Calculated properties

- the gas-phase dissociation SbCl2(SMe)⁺ → SbCl2 + SMe⁺: ωB97M-V//ωB97X-D3(BJ) (remark: not checked against measurements) dissociation energy at 0 K 2.69 eV
- N-doped Cu(110) (one substitutional dopant, site 1.2 Å below the surface), N moves off-site on relaxation: r²SCAN+rVV10 on rescaled rev-vdW-DF2 geometries (remark: the same calculation in rev-vdW-DF2 missed its lab check on pure metals; metastable, as a structure with a displaced host atom lies lower) substitution energy (N taken from gaseous NH3 minus 3/2 H2, Cu returned to solid Cu) 2.31 eV, segregation energy (from the like site 3.7 Å deep, negative if this site is favored) -1.41 eV